Simulation summary

formula & case & functional & remark & Bader effective charge of oxygen in the ground state [e] & Bader charge on core-ionised O, counting the hole's positive charge [e] \\
\hline
hydroxylated monoclinic HfO$_{2}$($\bar{1}$11) surface (2.3 terminal OH/nm², 2.3 bridging OH/nm²) & surface O atom (bonded to 2 Hf, and to Sn of the adsorbate; 0.6 Å below the adsorbate-free surface's top heavy atom) beside the adsorbed product of the step O-H* + O-Sn(NMe2)3* → (O)2Sn(NMe2)2* + HNMe2 (earlier: Sn(NMe2)4 binds at O-H and loses NMe2 as HNMe2), surface coverage 0.76 nm⁻² & r2SCAN on r2SCAN+rVV10 geometries & the product may have lower forms & -1.30 & -0.79 \\